Mo₃Sn (P4/mmm, No. 123); HSE06; lowest optical-branch frequency at the BZ center (negative for an imaginary mode): -129.5 cm-1
BaIr₂As₂ (I4/mmm, No. 139); vdW-DF3-opt2; lowest optical-branch frequency at the BZ center (negative for an imaginary mode): 79.72 cm-1
VTe₂ (vanadium ditelluride) (P-3m1, No. 164); BEEF-vdW (remark: doubtful: it relaxed to a cell whose proportions differ from the given one's by over 8%); lowest optical-branch frequency at the BZ center (negative for an imaginary mode): 95.69 cm-1
Sn₃Pb₃Si₂ (P3m1, No. 156); LDA; lowest optical-branch frequency at the BZ center (negative for an imaginary mode): 22.53 cm-1
NiSnO₂ (P6₃/mmc, No. 194); HSE06 (remark: not the ground state); lowest optical-branch frequency at the BZ center (negative for an imaginary mode): 25.06 cm-1
ordered Mg₀.₄Zn₀.₆S₀.₂Se₀.₈ (R3m, No. 160), -0.8% (10-10) biaxial strain; HSE06; lowest optical-branch frequency at the BZ center (negative for an imaginary mode): 36.78 cm-1
K₂HgSiSe₄ (I-42m, No. 121); vdW-DF2; lowest optical-branch frequency at the BZ center (negative for an imaginary mode): 28.47 cm-1
TaRu₅ (Cmmm, No. 65); HSE12s; lowest optical-branch frequency at the BZ center (negative for an imaginary mode): 97.90 cm-1
KAuO₂ (potassium aurate) (C2/m, No. 12); SevenNet-l3i5+D3(BJ) (machine-learned potential); lowest optical-branch frequency at the BZ center (negative for an imaginary mode): 81.39 cm-1
InAl₅AsSb₅ (P3m1, No. 156), +3% (11-20) biaxial strain; PET-MAD-S 1.6 (machine-learned potential); lowest optical-branch frequency at the BZ center (negative for an imaginary mode): 31.34 cm-1
ordered Cd₀.₄Hg₀.₄Zn₀.₂Se (R3m, No. 160); PET-MAD-S 1.6 (machine-learned potential); lowest optical-branch frequency at the BZ center (negative for an imaginary mode): 20.29 cm-1
LuYTl₂Te₃S (Pm, No. 6), in the LaYTl₂Te₃S lattice; PBEsol; lowest optical-branch frequency at the BZ center (negative for an imaginary mode): 25.07 cm-1
ordered In₀.₄Al₀.₆P₀.₂As₀.₈ (I-4m2, No. 119), at a pressure of 8 GPa; PBEsol; lowest optical-branch frequency at the BZ center (negative for an imaginary mode): 37.39 cm-1
Ca6TiO8 (Fm-3m); PET-OMat-S (machine-learned potential); lowest optical-branch frequency at the BZ center (negative for an imaginary mode): 122.8 cm-1; isotropic average of the lattice thermal conductivity tensor at room temperature: 6.335 W/mK; mean κ_lat of the monoisotopic crystal at room temperature: 6.384 W/mK
W₂Pt₃ (I4/mmm, No. 139); PET-OMat-S (machine-learned potential); lowest optical-branch frequency at the BZ center (negative for an imaginary mode): 58.84 cm-1
Mg₆GeO₈ (Fm-3m, No. 225), at a pressure of 12 GPa; PBEsol; lowest optical-branch frequency at the BZ center (negative for an imaginary mode): 229.9 cm-1; isotropic average of the lattice thermal conductivity tensor at room temperature: 25.47 W/mK; mean κ_lat of the monoisotopic crystal at room temperature: 26.66 W/mK